Computed values

Calculations on an ordered monolayer of the phosphonic acid C4H11O3P (R-PO(OH)2 → RPO3* + H2, R = butyl) on bare (111)-oriented aluminum surface (4.84 molecules per nm², 1 per cell) with rev-vdW-DF2 (remark: not checked against measurements) yield a work function Φ of the uncoated substrate of 4.30 eV.
Calculations on AlAs (F-43m) with S on 1.56% of the As sites (3.4×10²⁰ cm⁻³) (periodic array of neutral dopants, at the undoped r2SCAN lattice, no spin-orbit coupling) with r2SCAN (remark: not checked against measurements) yield a doping-induced valence band edge shift (aligned at the host cores) of -0.022 eV, a retained spectral weight at the valence band maximum (VBM) of 97 %, a S-projected weight of the valence-band edge of 0.3 %, a change in CBM energy due to doping, with the host atom cores as reference of -0.032 eV, a spectral weight retained by the conduction band edge of 98 % and an atom-projected weight of S at the conduction band edge EC of 2.2 %.
Calculations on a surface O atom (bonded to H and Si, and to Ga of the adsorbate; 3.3 Å below the adsorbate-free surface's top heavy atom) beside intact adsorbed GaCl3 on (101) face of alpha-cristobalite SiO2 with 2.4 O-bound trimethylsilyl groups and 2.4 OH groups per square nanometre (coverage 0.61 per nm²) with r²SCAN+rVV10 (remark: one of several forms of this termination) yield a bond distance R(O–H) of 0.97 Å, a bond distance R(O–Si) of 1.69 Å and an O–Ga(ads) bond length of 2.01 Å.
With rev-vdW-DF2, we obtain for a 3-atom Sb cluster on bare InP(110) (unreacted with the surface) (remark: the same calculation in r2SCAN+rVV10 missed its lab check) an energy difference between heaped or upright and flat-lying structures (former minus latter) of 0.54 eV.
Calculations on perovskite PbTiO3 with 6 Zr for Ti in 8 formula units (one quasi-random cell, stress-free, space group Cc, pseudocubic axes a ≤ b ≤ c) with PBEsol (remark: the same calculation in r2SCAN+rVV10 missed its lab check; the cell is polar, so this may be a frozen ferroelectric's response) yield a soft-mode frequency along the a axis of 71 1/cm, a b-axis soft-mode frequency of 71 1/cm, a soft-mode frequency ωs in the c direction of 80 1/cm, a relative contribution of the soft mode to the lattice dielectric constant along a of 0.31, a fraction of the b-axis ionic permittivity due to the soft mode of 0.31 and a relative weight of the soft mode in the phonon part of the permittivity (E ∥ c) of 0.14.
Calculations on intact adsorbed BF3 on fluorinated monoclinic HfO2(-111) with a surface F density of 18.3 × 10¹⁴ cm⁻² (coverage 0.76 per nm²) with r²SCAN on r²SCAN+rVV10 geometries (remark: the surface is metastable, as it has a lower form; a bond of the surface opens) yield an adsorbate-induced VL shift vs. the surface before adsorption of 0.46 eV.
Calculations on a Ti atom occupying a Mg lattice site adjacent to a Na atom occupying a Mg lattice site in periclase (MgO) (charge 0, spin 1/2, about Cs symmetry, nucleus: Na with 6 O at 2.19 to 2.24 Å, part of the defect, 2.97 Å from the atom with the most spin) with DD-PBE0 on HSE06 geometries (remark: the isotropic part lacks core polarization) yield a ²³Na isotropic hyperfine coupling constant of -0.14 MHz and an anisotropic HFCC b for Na-23 (A_parallel = a + 2b) of 0.81 MHz.
Calculations on CoSi2(110), Co/Si-terminated: cyclo[C(CCH2)CHCHCHCH]* → cyclo[C(CCH2)CCHCHCH]* + H* with harmonic transition-state theory on rev-vdW-DF2 (remark: this method missed its lab check on barriers) yield a log₁₀ of the forward rate constant kf (s⁻¹) at 200 °C of 7.6, a log₁₀ of the forward rate constant kf (s⁻¹) at 300 °C of 8.8, a log₁₀ of the forward rate constant kf (s⁻¹) at 400 °C of 9.6, a log₁₀(k_−1/s⁻¹), reverse step, per site with θ = 1 for each reacting adsorbate, T = 300 °C of 6.7 and a log10 of the reaction probability per incident gas molecule at 300 °C of 0.0.
With ωB97M-V/SMD//B3LYP-D4 with no outer waters and a literature proton hydration energy, we obtain for the reaction [La(C2H4NO2)(H2O)8]²⁺ ⇌ [La(C2H4NO2)(OH)(H2O)7]⁺ + H⁺ in aqueous solution (ligand, in any protonation state: glycinate) (remark: this method missed its lab check; the method's mean absolute error on like measurements is 4.1 log units) a pKa (25 °C) of 11.6 and a standard Gibbs energy of reaction (ΔrG°) at 25 °C of 66.4 kJ mol⁻¹.
With r2SCAN, we obtain for an H atom (neighbours Zn at 1.62 Å (which has 3 O), In at 2.11 Å (6 O); nearest O at 2.48 and 2.64 Å) at an O vacancy with one H 2.2 Å away (charge -1; as H on metal; the missing O was bonded to 2 Ga and 1 Zn; the metals nearest to the vacant site are Ga at 1.6 Å, Ga at 1.6 Å, Zn at 2.1 Å, Ga at 3.2 Å and Zn at 3.4 Å) in non-crystalline InGaZnO4 formed by cooling at 3 kelvin per picosecond (remark: such values missed their lab check, which had only other elements; a learned potential made the glass; metals trap two of the electrons, and in HSE06 such forms are almost never as stable as charge +1) an electric quadrupole coupling constant C_Q of the ²H nucleus of 0.045 MHz and an EFG asymmetry parameter η of 0.42.
With HISS, we obtain for a Mg atom occupying a Sc lattice site in cubic Sc2O3 (on the Sc site with 6 O neighbours at a mean 2.12 Å, net spin 1 μB at charge 0 and 0 μB at charge -1, in a metastable form at charge -1) (remark: the same atoms are lower as another defect; the carrier changes its orbital on the way; such barriers missed their lab check, and real ones can be far lower) a Marcus-theory energy barrier to hole capture, initial charge -1 of 0.00 eV.
With HSE06 ΔSCF on r²SCAN+rVV10 geometries, we obtain for a C atom (bonded to H, 2 C and Co; one of 5 alike) of intact adsorbed CoCp(CO)2 on clean β-Si3N4(0001) surface (coverage 0.67 per nm²) (remark: its lab check passed, but had no case like this; the surface is metastable, as it has a lower form) a C 1s BE (vs. E_vac of the adsorbate-free surface, one-point calibration to experiment) of 290.43 eV.
Calculations on a free-standing (110) nanofilm (thickness 1.17 nm) of Nb in Im-3m, no. 229 (5 atomic layers, with 6.4 F atoms/nm² adsorbed in an ordered layer on the top face) with PBEsol on rescaled r²SCAN geometries yield a DOS(EF) normalised by the number of atoms in the conductor of 1.30 states/(eV atom).
With r²SCAN+rVV10//rev-vdW-DF2, we obtain for the reaction CH2CHCH(CH2)O* → CH2CHCHCH2* + O* on Rh(100) (remark: the same calculation in rev-vdW-DF2 missed its lab check) a transition-state energy relative to the adsorbed reactant of 0.73 eV.
Calculations on an In atom (bonded to 6 O; 2.79 Å from the defect) at interstitial H (charge +1; as a hydroxyl; nearest metals Zn at 2.2 Å, Zn at 2.5 Å, In at 2.6 Å, In at 2.6 Å and In at 2.8 Å) in amorphous indium-zinc oxide (1:2 In:Zn) with LAK on r²SCAN geometries (remark: such values missed their lab check, which had only other elements; a learned potential made the glass; the sign means little, as η is near 1) yield an indium-115 quadrupolar coupling C_Q of 161 MHz.
With HSE06, we obtain for a K atom occupying a Ga lattice site in α-GaN (charge 0, spin 1, about Cs symmetry, nucleus: Ga with 4 N at 1.94 to 2.00 Å, 4.95 Å from the atom with the most spin) (remark: the isotropic part lacks core polarization) a ⁶⁹Ga isotropic hyperfine coupling of -3.58 MHz and a dipolar hyperfine coupling T(⁶⁹Ga) (A∥ = A_iso + 2T) of 0.16 MHz.